{"compound": "monoclinic ZrO2", "space_group": "P21/c", "system": "Mg on Zr's site next to a vacancy of O, charge +1, spin 1/2, on the O site with 3 Zr at a mean 2.09 Å, about C1 symmetry, nucleus: Zr with 7 O at 2.05 to 2.31 Å, 2.31 Å from the atom with the most spin", "method": "HSE06", "remark": "this charge is never the stable one; the isotropic part is numerically unsure by about 3 MHz; the isotropic part lacks core polarization", "smallest-magnitude principal value of the ⁹¹Zr hyperfine tensor [MHz]": 8.08, "⁹¹Zr principal hyperfine coupling constant of intermediate magnitude [MHz]": 8.85, "zirconium-91 principal hyperfine coupling (largest in magnitude) [MHz]": 9.10}